Calculated properties

r2SCAN+rVV10 predicts that C10H11F4N3O6 (space group C2) has a shortest H–N bond length of 1.03 angstrom, a shortest H–O bond length of 1.03 angstrom, a shortest C–H bond length of 1.08 angstrom, a shortest C–O bond length of 1.22 angstrom, a shortest C–F bond length of 1.35 angstrom and a first-neighbor distance r(C–C) of 1.37 angstrom.
r2SCAN gives BiGa3Pd4Sr2 (space group P-4m2) a mean Bader effective charge Q_B of Sr of 1.43 e, a mean Bader effective charge Q_B of Pd of -0.84 e, a mean Bader effective charge Q_B of Ga of 0.18 e and a mean Bader effective charge Q_B of Bi of -0.04 e.
r2SCAN gives Zr6InC (space group R-3) a shear modulus of 46.3 GPa, a Young's modulus of 121 GPa, a ν of 0.31, a density ρ of 6.64 g/cm^3, an inverse volume compressibility of 106 GPa and an A^U of 0.69.
r2SCAN gives C4Nb3Ti (space group Cmmm) a V_zz at the Ti nucleus of -0.34 ×10²¹ V/m², a titanium electric field gradient (EFG) asymmetry parameter of 0.67, an absolute value of the nuclear quadrupole coupling constant of titanium of 2.04 MHz and a highest NQR transition frequency for Ti of 0.416 MHz.
r2SCAN gives Al8CdS16Zn3 (space group R3m) a cadmium 4d occupation number per atom of 10, an occupied Cd 4d band center relative to the valence band maximum of -7.72 eV, a zinc 3d occupation number per atom of 10, an occupied Zn 3d band center relative to the valence band maximum of -6.13 eV, an aluminum 3p occupation number per atom of 1.7 and a sulfur 3p occupation number per atom of 4.8.
r2SCAN+rVV10 shifted to the HSE06 gap predicts that BaB2S4 (space group R-3) has a refractive index perpendicular to the c axis at 589 nm of 2.31 and a refractive index at 589 nm for light polarized along c of 1.89.
r2SCAN predicts that N12Np6Pu (space group R-3) has a saturation magnetisation μ_0M_s of 0.63 T and a P(E_F) of 100 %.
r2SCAN predicts that Ga5Mo (space group P6322) has a reflectivity for light of wavelength 450 nm of 60 %, a reflectivity for light of wavelength 550 nm of 57 %, a reflectivity for light of wavelength 633 nm of 57 % and a reflectivity for light of wavelength 650 nm of 57 %.